{"formula": "α-cristobalite SiO2(101) with 4.9 single silanols per nm²", "case": "etch step (*CH2)2(*O)SiF + HF(g) + NH3(g) → (*CH2)2SiF2 + *OH + NH3(g) (HF breaking the Si-O back bond, with NH3 as the proton's relay; CH2 in place of two of the site's O neighbours), 1.63 nm² cell", "xc": "rev-vdW-DF2//r2SCAN+rVV10", "remark": "not checked against measurements; a better way to the gas may need less", "desorption energy E_des of the volatile product [eV]": 0.50}
{"formula": "clean Au(111)", "case": "ordered monolayer of the alcohol C10H5F17O (R-OH → RO* + ½ H2, R = 1H,1H,2H,2H-perfluorodecyl), 2.29 molecules per square nanometre, with 1 in the computational cell", "xc": "rev-vdW-DF2", "remark": "without the herringbone reconstruction", "number of gauche defects in the tails [per cell]": 0, "average number of bonds to the surface [per molecule]": 2, "average length of the bonds between the molecule's oxygen and surface gold [Å]": 2.30}
{"formula": "Ti", "sg": "P63/mmc", "case": "interstitial B at the prismatic ⟨a⟩ edge dislocation, Burgers vector 1/3⟨11-20⟩, line along [0001], glide plane (1-100), one defect per 9.2 Å of line", "xc": "PBEsol", "shortest interatomic distance to B in the bulk crystal [Å]": 2.15, "q_Löwdin(B), bulk [e]": -1.05}
{"formula": "4H-silicon carbide", "case": "S_C–N_i pair, 4H polytype, charge +1, C1 symmetry, local vibrational mode: the highest of 2 found about its light atoms, an asymmetric C-N-Si stretch", "xc": "r2SCAN", "ν_harm [cm⁻¹]": 1312, "harmonic LVM frequency (defect nitrogen as ¹⁵N instead of ¹⁴N) [cm⁻¹]": 1282, "ω_harm (one ¹²C → ¹³C, 1.43 Å from defect N) [cm⁻¹]": 1301}
{"formula": "Si(100)-(2×1), with one Br on each dimer atom", "case": "one impact of a neutral 5 eV F atom, incident along the normal, aimed at a point 0.1 Å from the highest Si atom, on a line that passes 0.77 Å from Br 2.1 Å above the top and 0.10 Å from Si at the top, slab at 0 K, at the moment of the greatest force on the projectile", "xc": "r2SCAN+rVV10 on r2SCAN geometries", "remark": "not checked against measurements; one trajectory, not a mean", "potential energy relative to the slab at rest and the projectile at infinity [eV]": 2.73}
{"formula": "amorphous gallium-zinc oxide (1:2 Ga:Zn)", "case": "O atom (neighbours Ga at 1.88 Å (which has 4 O), Zn at 1.95 Å (4 O), Zn at 1.99 Å (4 O)), no defects, quench #2, broadening = 1 eV, energy calibrated to expt. ZnO peak", "xc": "r2SCAN with a full core hole", "remark": "such values missed their lab check; a learned potential made the glass", "photon energy at which the O K-edge absorption cross section first reaches 0.25 Mb [eV]": 531.98, "normalized first moment of the O K-edge XAS spectrum over 528–548 eV [eV]": 538.53, "X-ray absorption peak energy E_p (O K edge, 1st of 4 peaks) [eV]": 533.9, "O K-edge photoabsorption peak location (no. 2 of 4) [eV]": 536.4, "oxygen K-edge NEXAFS peak position (3rd peak out of 4) [eV]": 543.2, "energy position of peak 4 of 4 in the O K-edge X-ray absorption near-edge structure [eV]": 546.1}
{"formula": "Ni(CH3N(CH2)CH2CH2N(CH3)CH3)Cl2 adsorbed on NiAl(100) terminated by a layer of Al atoms", "xc": "r2SCAN+rVV10//rev-vdW-DF2", "remark": "the same calculation in rev-vdW-DF2 missed its lab check", "formation energy relative to Ni(s), CH4(g), NH3(g), HCl(g) and H2(g) [eV]": -0.11}
{"formula": "hydroxylated wurtzite ZnO(0001) (5.6 bridging OH/nm²)", "case": "surface Zn atom (bonded to 3 O, and to O of the adsorbate; 1.3 Å below the adsorbate-free surface's top heavy atom) beside the adsorbed product of the step O-ZnEt* + OH → O-Zn(OH)* + Et (earlier: ZnEt2 binds at O-H and loses Et as C2H6), coverage 0.92 × 10¹⁴ cm⁻²", "xc": "r2SCAN ΔSCF on r2SCAN+rVV10 geometries", "remark": "its lab check passed, but had no case like this; the slab has an unscreened polarization field; the product may have lower forms", "final-state component of the Zn 2p3/2 CLS (referenced to the substrate line) [eV]": 0.15}